Relaxed structures from a DFT study of these cases:
- W on Zn's site with added H near the interface of amorphous Al2O3 on amorphous InGaZn4O7
- W on Zn's site near the interface of amorphous Al2O3 on amorphous InGaZn4O7

They can include metastable forms and reference structures, such as a clean host or a free molecule. Learned potentials proposed many of the starting structures, and made any amorphous part.

A periodic cell (Al52Ga11HIn11O155WZn43, charge +5), relaxed in r2SCAN:
274
Lattice="11 0 0 0 11 0 0 0 25.5228" pbc="T T T"
O 2.163 0.321 0.043
Zn 3.549 4.394 0.035
Al 3.591 1.36 0.079
Zn 0.531 1.322 0.178
O 5.51 3.916 0.177
O 8.543 7.738 0.199
Al 10.691 4.57 0.38
Zn 2.257 6.962 0.393
Zn 10.507 7.891 0.366
Zn 5.1 8.645 0.405
Ga 6.642 0.508 0.504
In 7.535 5.815 0.638
O 7 9.738 0.609
O 3.225 8.842 0.801
Zn 8.583 2.363 1.389
O 2.997 5.582 1.46
O 6.025 7.19 1.478
O 3.848 1.933 1.75
O 10.392 1.599 1.829
O 6.822 1.402 2.11
O 7.724 4.031 2.082
O 0.911 7.595 2.088
In 7.739 8.458 2.134
In 5.65 3.221 2.23
O 10.849 4.477 2.193
Zn 4.457 6.508 2.382
Zn 1.374 5.702 2.598
Zn 2.379 8.897 2.595
O 8.774 6.668 2.661
Zn 10.638 10.913 2.708
O 9.508 9.389 2.986
O 1.622 10.678 3.005
Ga 3.002 0.959 3.072
Zn 0.308 2.768 3.168
O 4.83 4.875 3.385
Zn 10.454 7.668 3.411
In 8.955 4.833 3.624
O 3.787 7.894 3.638
O 6.936 9.602 3.683
Zn 6.224 0.56 3.758
O 4.321 10.949 3.854
O 2.069 2.33 4.047
O 5.329 2.458 4.31
Zn 5.245 8.941 4.411
O 1.961 5.439 4.497
Ga 8.63 10.055 4.614
In 3.441 3.829 4.715
O 10.275 0.192 4.774
O 10.198 3.368 4.762
Zn 5.738 5.752 4.83
O 0.905 8.355 4.799
Zn 1.049 10.292 4.951
O 9.907 6.329 5.142
Zn 2.595 7.306 5.066
O 7.546 4.983 5.243
O 7.636 0.547 5.32
O 6.324 7.355 5.618
Zn 4.195 0.443 5.749
Zn 9.346 1.655 5.805
In 0.373 4.846 5.777
In 6.457 3.131 5.91
Ga 8.106 6.866 5.914
O 8.821 8.731 5.914
O 2.311 0.15 6.196
O 4.797 4.533 6.197
O 5.09 9.749 6.182
Zn 1.283 1.74 6.306
In 10.714 7.943 6.484
O 1.864 3.556 6.667
Zn 6.604 10.822 6.83
O 3.206 7.72 6.864
O 5.339 1.51 7.08
O 8.084 2.638 7.107
Zn 5.204 8.121 7.189
O 10.68 1.52 7.412
O 0.534 6.173 7.467
Zn 2.629 9.586 7.464
O 0.691 9.223 7.695
O 8.696 6.922 7.77
Zn 4.691 5.097 8.01
Zn 2.257 6.803 8.237
Zn 9.67 2.885 8.411
Zn 10.969 10.856 8.379
Ga 1.956 3.68 8.528
O 6.716 9.893 8.5
Zn 4.098 1.113 8.602
Zn 6.808 2.178 8.553
O 5.593 6.798 8.562
Zn 10.21 5.798 8.864
In 8.303 8.709 8.868
O 3.845 10.213 8.86
Zn 7.247 5.77 8.964
O 5.906 3.998 9.085
O 3.035 5.095 9.069
O 2.691 2.216 9.305
O 0.308 3.892 9.318
O 8.739 4.613 9.28
O 9.496 10.228 9.649
O 8.424 2.062 9.834
O 1.205 10.661 9.922
O 5.55 1.464 9.994
O 2.53 7.509 10.044
Zn 5.818 10.482 10.192
Zn 5.664 7.602 10.34
O 7.637 7.353 10.374
In 2.921 9.581 10.642
Ga 5.488 3.156 10.699
O 10.514 6.547 10.706
Ga 8.467 3.647 10.827
Ga 8.707 0.585 10.883
In 1.601 1.393 10.901
Zn 3.492 5.796 10.875
Zn 0.467 4.505 11.17
Ga 1.117 7.248 11.203
Zn 10.777 9.989 11.188
O 4.874 9.065 11.323
O 7.315 10.583 11.44
O 10.467 1.083 11.509
O 6.888 3.91 11.642
Zn 8.973 7.334 11.742
O 5.071 6.336 11.808
O 3.118 0.299 11.95
O 9.824 3.92 12.023
O 1.189 8.872 11.984
O 4.255 3.502 12.105
O 1.84 5.742 12.111
O 1.506 3.036 12.197
H 2.413 3.392 12.162
O 9.489 9.023 12.583
Zn 6.58 5.497 12.665
O 8.316 1.77 12.816
Zn 4.777 7.934 12.983
Zn 7.662 9.597 12.992
Ga 10.059 2.205 13.06
Al 3.959 0.457 13.437
O 8.184 6.345 13.453
O 5.435 1.585 13.552
Zn 9.786 5.243 13.579
Zn 0.067 8.715 13.637
Al 1.982 6.131 13.927
O 3.053 7.545 13.857
W 4.425 3.292 13.95
O 0.157 6.734 14.009
O 0.106 1.094 14.116
Ga 7.18 1.52 14.145
O 6.445 8.389 14.082
O 2.982 4.437 14.233
O 5.894 4.408 14.238
O 3.18 1.826 14.268
Zn 1.388 2.523 14.317
O 10.522 3.656 14.406
O 4.219 9.977 14.4
O 7.237 10.685 14.679
O 1.279 9.631 14.832
Al 7.691 7.342 14.931
Al 2.868 8.871 15.005
Al 5.786 9.773 15.342
Al 0.322 0.004 15.453
O 1.635 5.947 15.73
O 9.226 7.803 15.756
O 7.837 1.819 15.863
O 4.782 3.094 15.917
Al 0.015 6.809 15.882
O 9.729 10.393 16.01
Al 10.743 3.84 16.139
Al 5.941 4.899 16.084
O 4.3 5.655 16.104
O 6.797 6.472 16.126
Al 8.154 0.117 16.189
O 1.509 3.31 16.197
Al 2.782 4.632 16.208
O 10.084 5.45 16.524
O 5.357 0.132 16.592
O 3.228 8.334 16.625
O 6.528 8.94 16.718
O 0.974 0.69 16.826
O 7.426 4.221 16.923
O 0.396 8.16 17.037
Al 9.807 8.937 17.03
Al 4.912 1.765 17.139
O 9.857 2.924 17.258
Al 1.669 2.049 17.525
Al 7.984 2.594 17.548
Al 8.63 5.344 17.593
Al 3.663 6.519 17.57
Al 6.5 7.487 17.827
O 3.333 1.58 17.909
O 3.002 4.765 17.947
Al 1.942 8.627 17.888
O 7.726 10.984 17.869
Al 6.087 10.251 18.077
O 6.188 2.42 18.192
O 5.182 6.448 18.456
O 7.889 6.643 18.512
O 2.519 7.212 18.694
O 9.513 9.422 18.692
O 2.198 10.107 18.771
O 1.111 2.955 18.905
O 8.801 1.91 19.09
Al 10.228 3.061 19.142
O 9.198 4.569 19.121
O 5.887 8.786 19.065
Al 8.958 0.149 19.325
Al 3.344 0.379 19.258
O 5.11 0.181 19.351
Al 2.531 4.209 19.561
Al 5.784 3.108 19.76
O 3.976 3.12 20.094
O 6.527 4.695 20.088
O 1.14 5.311 20.089
O 0.757 8.425 20.09
Al 10.021 8.496 20.099
Al 8.228 5.611 20.209
Al 5.249 5.912 20.159
O 10.674 0.272 20.263
Al 2.03 6.973 20.384
Al 1.186 10.165 20.421
O 9.351 6.99 20.502
O 3.595 5.584 20.641
Al 5.016 8.643 20.619
O 7.751 10.783 20.598
O 2.45 0.435 20.782
Al 6.118 0.36 20.956
O 10.558 3.029 20.956
O 3.289 8.352 21.01
O 5.929 2.091 21.18
O 5.874 7.176 21.215
Al 0.574 4.378 21.452
Al 10.75 1.431 21.704
O 9.55 9.19 21.672
O 5.282 9.985 21.688
Al 4.257 2.643 21.863
O 2.206 3.764 22.034
O 8.395 5.546 22.066
O 1.831 6.642 22.168
Al 9.036 7.294 22.235
O 0.958 10.074 22.348
Al 8.407 10.466 22.266
O 9.232 1.123 22.534
Al 3.295 5.346 22.536
Al 2.359 0.321 22.586
O 3.974 1.143 22.761
O 4.723 4.103 22.811
Al 2.967 8.084 22.79
O 6.824 0.329 23.003
O 1.075 1.616 22.957
O 10.8 4.799 23
O 7.635 7.956 23.024
Al 5.976 7.239 23.116
O 4.213 6.843 23.173
O 10.441 7.496 23.324
O 7.555 3.384 23.417
Al 8.97 4.566 23.379
Al 10.626 9.323 23.385
Al 5.051 10.573 23.422
O 3.246 9.859 23.521
Al 7.897 1.665 23.556
Al 0.826 6.349 23.692
Al 1.648 3.262 23.785
O 8.968 9.949 23.927
Al 6.041 4.222 23.999
O 2.282 5.088 24.1
O 5.756 8.879 24.124
O 6.533 5.887 24.219
O 1.936 7.866 24.263
Al 7.699 8.896 24.58
O 3.044 2.733 24.74
Al 2.122 9.578 25.045
O 5.027 0.429 25.123
O 0.415 3.162 25.14
O 0.296 9.556 25.104
O 9.075 4.712 25.17
O 8.018 1.476 25.284
O 0.349 6.133 25.461

A periodic cell (Al52Ga11HIn11O155WZn43, charge +5), relaxed in r2SCAN:
274
Lattice="11 0 0 0 11 0 0 0 25.5228" pbc="T T T"
Zn 3.553 4.386 0.041
O 2.163 0.307 0.053
Al 3.593 1.343 0.092
Zn 0.533 1.309 0.195
O 5.512 3.905 0.18
O 8.543 7.729 0.209
Al 10.69 4.558 0.384
Zn 2.259 6.952 0.394
Zn 10.509 7.881 0.368
Zn 5.1 8.634 0.403
Ga 6.64 0.494 0.516
In 7.533 5.805 0.643
O 6.994 9.722 0.616
O 3.225 8.831 0.802
Zn 8.585 2.346 1.401
O 2.992 5.574 1.464
O 6.023 7.179 1.484
O 10.392 1.582 1.843
O 3.858 1.901 1.765
O 6.828 1.382 2.125
O 7.722 4.016 2.086
O 0.9 7.585 2.091
In 7.736 8.45 2.147
In 5.653 3.197 2.231
O 10.842 4.463 2.197
Zn 4.453 6.499 2.386
Zn 1.365 5.689 2.596
Zn 2.366 8.889 2.591
O 8.765 6.655 2.673
Zn 10.631 10.905 2.743
O 9.499 9.381 3.012
O 1.619 10.664 3.026
Ga 3.005 0.938 3.095
Zn 0.306 2.757 3.179
O 4.817 4.847 3.371
Zn 10.443 7.657 3.422
In 8.948 4.816 3.635
O 3.778 7.888 3.634
O 6.934 9.602 3.694
Zn 6.236 0.553 3.789
O 4.326 10.932 3.883
O 2.071 2.326 4.041
O 5.335 2.434 4.324
Zn 5.226 8.959 4.401
O 1.947 5.414 4.498
Ga 8.618 10.037 4.648
In 3.435 3.813 4.709
O 10.266 0.176 4.81
O 10.19 3.346 4.772
Zn 5.747 5.706 4.804
O 0.88 8.334 4.803
Zn 2.568 7.286 5.041
Zn 1.042 10.271 4.98
O 9.885 6.307 5.161
O 7.536 4.94 5.255
O 7.624 0.511 5.392
O 6.317 7.328 5.56
Zn 4.223 0.444 5.782
Zn 9.337 1.633 5.849
In 0.36 4.826 5.786
In 6.452 3.095 5.932
Ga 8.09 6.846 5.92
O 8.812 8.699 5.933
O 2.324 0.167 6.179
O 4.789 4.508 6.193
O 5.12 9.737 6.208
Zn 1.269 1.723 6.355
In 10.704 7.932 6.505
O 1.835 3.54 6.712
O 3.189 7.711 6.832
Zn 6.608 10.78 6.943
O 5.343 1.497 7.129
O 8.071 2.62 7.149
Zn 5.178 8.049 7.098
Zn 2.651 9.592 7.435
O 10.659 1.545 7.465
O 0.519 6.159 7.458
O 0.71 9.267 7.637
O 8.604 6.874 7.789
Zn 4.658 5.084 7.994
Zn 2.235 6.805 8.214
Zn 10.969 10.854 8.387
Zn 9.646 2.915 8.465
O 5.587 6.792 8.513
Zn 6.831 2.222 8.607
Ga 1.93 3.671 8.572
O 6.748 9.876 8.649
Zn 4.101 1.145 8.661
O 3.826 10.246 8.833
Zn 7.224 5.712 8.936
Zn 10.22 5.747 8.902
In 8.289 8.584 8.974
O 5.894 4.033 9.106
O 3.017 5.099 9.051
O 8.726 4.576 9.283
O 2.705 2.25 9.399
O 0.316 3.917 9.419
O 9.458 10.179 9.611
O 1.178 10.73 9.945
O 5.586 1.521 10.037
O 8.452 2.138 9.956
O 2.605 7.538 9.997
Zn 5.475 7.69 10.193
O 10.526 7.111 10.274
Zn 5.869 10.557 10.311
O 7.535 7.225 10.532
In 2.907 9.624 10.604
Ga 5.514 3.222 10.737
Ga 8.706 0.52 10.77
Zn 3.428 5.744 10.865
In 1.597 1.43 10.992
Ga 8.495 3.731 10.982
Ga 1.132 7.291 11.086
Zn 10.768 9.882 11.154
Zn 0.5 4.398 11.323
O 4.882 9.131 11.318
O 10.324 0.808 11.627
O 7.311 10.778 11.63
O 6.849 4.117 11.697
O 4.961 6.416 11.737
Zn 9.178 7.106 11.707
O 9.688 4.841 11.834
O 3.164 0.315 11.907
O 1.257 8.868 11.98
O 4.281 3.487 12.132
O 1.758 5.773 12.065
Zn 6.781 6.033 12.104
O 0.908 2.808 12.353
O 9.511 8.88 12.54
O 8.403 2.304 12.893
Zn 4.746 7.968 12.968
Zn 7.754 9.533 12.978
Ga 10.198 2.028 13.08
Al 4.033 0.394 13.378
H 6.585 4.221 13.401
O 8.097 6.376 13.52
O 5.462 1.542 13.559
Zn 0.104 8.726 13.618
Zn 9.665 5.245 13.74
W 4.303 3.203 13.942
Al 1.927 6.145 13.912
O 3.049 7.52 13.863
O 0.147 6.759 14.044
Ga 7.259 1.569 14.074
O 6.433 8.433 14.067
O 3.148 1.751 14.172
O 6.027 4.187 14.225
O 2.95 4.428 14.197
O 0.102 1.029 14.291
Zn 1.356 2.53 14.312
O 10.468 3.659 14.407
O 4.229 9.951 14.395
O 7.307 10.723 14.627
O 1.297 9.591 14.881
Al 7.647 7.374 14.954
Al 2.887 8.836 15.022
Al 5.835 9.804 15.302
Al 0.341 10.924 15.579
O 1.641 5.925 15.73
O 9.195 7.763 15.8
O 7.84 1.823 15.853
O 4.689 3.073 15.869
Al 0.02 6.804 15.899
Al 10.729 3.817 16.127
Al 5.976 4.905 16.066
O 4.313 5.598 16.073
O 6.737 6.499 16.129
O 9.721 10.343 16.053
Al 8.172 0.128 16.178
O 1.508 3.265 16.182
Al 2.778 4.604 16.203
O 10.105 5.435 16.545
O 5.374 0.137 16.564
O 3.233 8.283 16.64
O 6.579 8.964 16.689
O 7.448 4.235 16.908
O 0.948 0.624 16.966
Al 4.909 1.759 17.124
O 0.38 8.146 17.068
Al 9.766 8.89 17.068
O 9.863 2.913 17.273
Al 1.657 2.03 17.547
Al 7.989 2.587 17.535
Al 3.663 6.505 17.544
Al 8.653 5.344 17.609
Al 6.494 7.489 17.809
O 7.731 0.014 17.865
O 3.334 1.565 17.895
O 3.006 4.748 17.934
Al 1.937 8.595 17.911
Al 6.103 10.26 18.058
O 6.174 2.451 18.159
O 5.177 6.444 18.442
O 7.889 6.648 18.5
O 2.519 7.173 18.696
O 9.483 9.412 18.717
O 2.245 10.066 18.79
O 1.114 2.963 18.91
O 5.873 8.79 19.034
O 8.788 1.92 19.105
O 9.204 4.573 19.136
Al 10.225 3.058 19.152
O 5.129 0.193 19.333
Al 8.959 0.153 19.326
Al 3.358 0.368 19.255
Al 2.53 4.205 19.552
Al 5.779 3.108 19.748
O 3.972 3.113 20.086
O 6.524 4.696 20.081
O 1.141 5.299 20.099
Al 5.245 5.914 20.146
O 0.757 8.416 20.08
Al 10.021 8.496 20.114
Al 8.22 5.609 20.217
O 10.68 0.264 20.262
Al 2.035 6.956 20.387
Al 1.198 10.155 20.417
O 9.337 6.993 20.508
O 3.597 5.574 20.642
Al 5.015 8.643 20.604
O 7.756 10.777 20.602
O 2.455 0.437 20.775
Al 6.125 0.362 20.952
O 10.563 3.016 20.963
O 3.292 8.341 21.008
O 5.93 2.092 21.167
O 5.877 7.178 21.202
Al 0.582 4.361 21.46
Al 10.754 1.417 21.708
O 9.559 9.187 21.687
O 5.28 9.986 21.674
Al 4.255 2.639 21.857
O 2.215 3.749 22.043
O 8.397 5.534 22.072
O 1.835 6.631 22.171
Al 9.038 7.281 22.245
O 0.966 10.064 22.342
Al 8.407 10.46 22.272
O 9.236 1.113 22.543
Al 3.3 5.334 22.539
Al 2.365 0.315 22.582
O 3.978 1.138 22.758
O 4.726 4.093 22.812
Al 2.971 8.075 22.789
O 6.823 0.325 22.999
O 1.08 1.604 22.961
O 10.805 4.787 23.004
O 7.637 7.946 23.028
Al 5.977 7.232 23.112
O 4.218 6.834 23.169
O 10.445 7.485 23.328
O 7.558 3.373 23.422
Al 8.974 4.553 23.383
Al 10.627 9.315 23.384
Al 5.053 10.569 23.417
O 3.249 9.853 23.52
Al 7.899 1.655 23.565
Al 0.83 6.337 23.695
Al 1.654 3.247 23.795
O 8.965 9.941 23.935
Al 6.043 4.212 24.002
O 2.288 5.076 24.105
O 5.757 8.873 24.12
O 6.532 5.879 24.221
O 1.941 7.856 24.264
Al 7.699 8.884 24.587
O 3.045 2.72 24.757
Al 2.124 9.569 25.043
O 5.029 0.419 25.125
O 0.416 3.148 25.146
O 0.298 9.544 25.1
O 9.075 4.704 25.173
O 8.014 1.464 25.293
O 0.352 6.121 25.464

A periodic cell (Al52Ga11HIn11O155WZn43, charge +5), relaxed in r2SCAN:
274
Lattice="11 0 0 0 11 0 0 0 25.5228" pbc="T T T"
O 2.153 0.331 0.04
Zn 3.54 4.397 0.044
Al 3.583 1.368 0.083
Zn 0.525 1.332 0.19
O 5.499 3.913 0.184
O 8.539 7.746 0.205
Al 10.686 4.575 0.387
Zn 2.251 6.971 0.403
Zn 10.503 7.896 0.387
Zn 5.093 8.648 0.418
Ga 6.631 0.514 0.513
O 6.99 9.743 0.616
In 7.537 5.822 0.654
O 3.217 8.851 0.807
Zn 8.575 2.365 1.4
O 2.992 5.589 1.464
O 6.02 7.195 1.486
O 10.386 1.605 1.834
O 3.839 1.941 1.752
O 6.814 1.406 2.117
O 7.718 4.033 2.09
O 0.904 7.6 2.095
In 7.734 8.463 2.14
In 5.644 3.225 2.238
O 10.847 4.479 2.197
Zn 4.452 6.51 2.391
Zn 1.37 5.705 2.604
Zn 2.375 8.902 2.606
O 8.764 6.665 2.653
Zn 10.637 10.914 2.706
O 9.508 9.39 2.983
O 1.618 10.684 3.004
Ga 2.998 0.965 3.077
Zn 0.304 2.771 3.176
O 4.824 4.879 3.393
Zn 10.449 7.67 3.425
In 8.949 4.837 3.632
O 3.784 7.9 3.641
O 6.934 9.61 3.683
Zn 6.218 0.564 3.766
O 4.315 10.953 3.854
O 2.066 2.336 4.046
O 5.326 2.461 4.315
Zn 5.249 8.937 4.416
O 1.961 5.446 4.499
Ga 8.63 10.065 4.609
In 3.436 3.832 4.726
O 10.273 0.2 4.769
O 10.196 3.375 4.766
Zn 5.735 5.754 4.839
O 0.905 8.364 4.806
Zn 1.045 10.301 4.953
O 9.906 6.338 5.134
Zn 2.594 7.313 5.072
O 7.636 0.553 5.321
O 7.545 4.989 5.252
O 6.321 7.362 5.618
Zn 4.196 0.44 5.752
Zn 9.347 1.658 5.811
In 0.373 4.853 5.777
In 6.457 3.132 5.916
Ga 8.104 6.88 5.915
O 8.823 8.736 5.898
O 2.311 0.153 6.196
O 4.797 4.532 6.202
O 5.102 9.757 6.179
Zn 1.283 1.74 6.32
In 10.71 7.954 6.491
O 1.869 3.56 6.658
Zn 6.614 10.822 6.836
O 3.207 7.733 6.866
O 5.348 1.509 7.079
O 8.088 2.64 7.109
Zn 5.206 8.139 7.201
O 10.679 1.52 7.416
O 0.541 6.183 7.458
Zn 2.613 9.591 7.47
O 0.678 9.233 7.709
O 8.708 6.943 7.769
Zn 4.696 5.096 8.015
Zn 2.266 6.803 8.235
Zn 9.671 2.883 8.419
Zn 10.967 10.869 8.409
Ga 1.96 3.684 8.52
O 6.72 9.878 8.501
Zn 4.107 1.104 8.595
Zn 6.816 2.176 8.557
O 5.598 6.797 8.556
O 3.857 10.203 8.846
Zn 10.211 5.802 8.851
In 8.323 8.72 8.897
Zn 7.253 5.782 8.954
O 5.908 3.996 9.087
O 3.037 5.097 9.067
O 2.709 2.223 9.287
O 0.306 3.907 9.291
O 8.735 4.622 9.274
O 9.498 10.245 9.677
O 8.418 2.071 9.841
O 1.237 10.679 9.927
O 5.55 1.458 9.992
O 2.547 7.508 10.042
Zn 5.837 10.479 10.195
Zn 5.663 7.59 10.336
O 7.637 7.351 10.379
In 2.937 9.578 10.632
Ga 5.489 3.149 10.695
O 10.521 6.564 10.682
Ga 8.459 3.661 10.825
Ga 8.711 0.623 10.936
In 1.66 1.412 10.91
Zn 3.49 5.77 10.883
Zn 0.454 4.51 11.148
Ga 1.126 7.25 11.185
Zn 10.798 10.029 11.2
O 4.887 9.058 11.322
O 10.496 1.111 11.461
O 7.31 10.606 11.464
O 6.881 3.893 11.654
Zn 8.981 7.314 11.74
O 5.074 6.324 11.805
O 3.168 0.293 11.934
O 9.806 3.967 12.016
O 1.193 8.871 11.977
O 4.261 3.498 12.104
O 1.837 5.737 12.103
O 1.348 3.001 12.206
H 2.184 3.413 12.455
O 9.483 9.011 12.576
Zn 6.582 5.488 12.667
O 8.391 1.766 12.807
Ga 10.164 2.24 13.026
Zn 4.782 7.924 12.975
Zn 7.663 9.586 12.989
Al 4.009 0.457 13.419
O 8.181 6.34 13.459
O 5.466 1.593 13.581
Zn 9.771 5.207 13.603
Zn 0.057 8.656 13.601
W 4.413 3.307 13.936
Al 1.981 6.123 13.923
O 3.062 7.535 13.851
O 0.148 6.695 14.012
O 0.036 0.949 14.056
Ga 7.234 1.521 14.122
O 6.441 8.391 14.089
O 3.182 1.829 14.206
O 5.891 4.411 14.249
O 2.992 4.463 14.23
O 10.478 3.597 14.427
O 4.215 9.979 14.406
Zn 1.389 2.127 14.714
O 7.262 10.681 14.691
Al 7.691 7.342 14.927
O 1.243 9.527 14.857
Al 2.875 8.849 15.008
Al 5.79 9.78 15.342
Al 0.275 10.895 15.419
O 1.657 5.989 15.741
O 9.221 7.821 15.752
O 7.839 1.818 15.87
O 4.728 3.111 15.926
Al 0.024 6.813 15.886
Al 10.722 3.849 16.134
Al 5.941 4.909 16.083
O 4.312 5.685 16.114
O 6.818 6.473 16.141
O 9.739 10.407 16.134
Al 8.143 0.121 16.214
O 1.502 3.384 16.243
Al 2.801 4.661 16.207
O 1.159 0.841 16.501
O 10.071 5.459 16.518
O 5.349 0.14 16.595
O 3.22 8.345 16.643
O 6.514 8.946 16.727
O 7.423 4.223 16.925
Al 4.904 1.778 17.133
O 0.368 8.144 17.081
Al 9.769 8.899 17.08
O 9.879 2.907 17.271
Al 1.686 2.087 17.541
Al 7.981 2.599 17.549
Al 8.614 5.364 17.588
Al 3.665 6.539 17.582
Al 6.497 7.497 17.838
O 3.333 1.594 17.93
Al 1.922 8.63 17.9
O 7.703 10.987 17.892
O 3.006 4.782 17.957
Al 6.065 10.255 18.084
O 6.18 2.424 18.192
O 5.185 6.455 18.467
O 7.898 6.668 18.521
O 2.528 7.234 18.713
O 9.481 9.415 18.729
O 2.112 10.166 18.72
O 1.102 2.931 18.935
O 8.786 1.916 19.097
O 9.19 4.575 19.111
O 5.88 8.791 19.076
Al 10.215 3.065 19.151
Al 8.929 0.152 19.342
Al 3.324 0.375 19.257
O 5.086 0.173 19.363
Al 2.546 4.231 19.58
Al 5.784 3.112 19.761
O 3.979 3.134 20.104
O 6.529 4.7 20.089
O 1.138 5.319 20.089
O 0.753 8.44 20.096
Al 10.015 8.491 20.122
Al 8.23 5.61 20.218
Al 5.25 5.916 20.169
O 10.655 0.291 20.267
Al 2.027 6.984 20.396
Al 1.153 10.182 20.43
O 9.366 6.977 20.523
O 3.593 5.594 20.649
Al 5.013 8.645 20.631
O 7.732 10.789 20.616
O 2.444 0.413 20.784
Al 6.099 0.363 20.97
O 10.537 3.047 20.965
O 3.284 8.362 21.017
O 5.928 2.096 21.181
O 5.871 7.178 21.227
Al 0.566 4.391 21.454
Al 10.733 1.447 21.713
O 9.537 9.194 21.683
O 5.276 9.983 21.703
Al 4.262 2.651 21.87
O 2.198 3.779 22.033
O 8.379 5.547 22.078
O 1.824 6.651 22.174
Al 9.027 7.292 22.252
Al 8.393 10.471 22.28
O 0.937 10.088 22.356
O 9.219 1.129 22.543
Al 3.289 5.352 22.546
Al 2.35 0.326 22.591
O 3.967 1.147 22.756
O 4.719 4.111 22.818
Al 2.962 8.092 22.799
O 1.071 1.629 22.949
O 6.812 0.335 23.016
O 10.792 4.811 23.003
O 7.628 7.961 23.036
Al 5.969 7.243 23.13
O 4.205 6.85 23.18
O 10.434 7.503 23.334
O 7.546 3.389 23.427
Al 8.963 4.569 23.389
Al 10.615 9.33 23.401
Al 5.043 10.574 23.434
O 3.235 9.867 23.526
Al 7.885 1.671 23.568
Al 0.819 6.356 23.701
Al 1.642 3.27 23.786
O 8.958 9.957 23.939
Al 6.034 4.229 24.013
O 2.275 5.093 24.105
O 5.745 8.882 24.134
O 6.526 5.894 24.235
O 1.929 7.873 24.27
Al 7.69 8.901 24.592
O 3.039 2.738 24.737
O 5.016 0.434 25.129
O 0.41 3.168 25.139
O 0.288 9.56 25.115
Al 2.113 9.586 25.053
O 9.07 4.716 25.177
O 8.01 1.48 25.294
O 0.344 6.139 25.468
